DFT results

Task: estimate the r²SCAN result for Fe1 Nb2 Pt1 Sn2 (#122).
Answer: one-dimensional r.m.s. amplitude of vibration of niobium atoms at 0 K 0.033 Å, one-dimensional r.m.s. amplitude of vibration of iron atoms at 0 K 0.038 Å, one-dimensional r.m.s. amplitude of vibration of platinum atoms at 0 K 0.028 Å and one-dimensional r.m.s. amplitude of vibration of tin atoms at 0 K 0.032 Å

Task: estimate the r²SCAN+rVV10 result for LiTi3S6 (P-3m1).
Answer: one-dimensional r.m.s. amplitude of vibration of lithium atoms at 0 K 0.095 Å, one-dimensional r.m.s. amplitude of vibration of titanium atoms at 0 K 0.049 Å and one-dimensional r.m.s. amplitude of vibration of sulfur atoms at 0 K 0.049 Å